WMgYNaO6 in P21; DFT-r2SCAN; highest thickness-shear piezoelectric coupling K²: 3.0 %; maximum e31,f: 0.53 C/m²; energy-harvesting figure of merit FOM_max: 1.8 GPa
In2AgSbTe2 in Cmc21; r2SCAN+rVV10 and r2SCAN; highest thickness-shear piezoelectric coupling K²: 0.5 %; maximum e31,f: 0.16 C/m²; energy-harvesting figure of merit FOM_max: 0.18 GPa
Sc3BO6 in Cmc21; DFT-r2SCAN; highest thickness-shear piezoelectric coupling K²: 3.4 %; maximum e31,f: 1.26 C/m²; energy-harvesting figure of merit FOM_max: 10.8 GPa
Fe3MnTe4 in Cm; r2SCAN+U and HSE06; highest thickness-shear piezoelectric coupling K²: 0.6 %; maximum e31,f: 0.11 C/m²; energy-harvesting figure of merit FOM_max: 0.16 GPa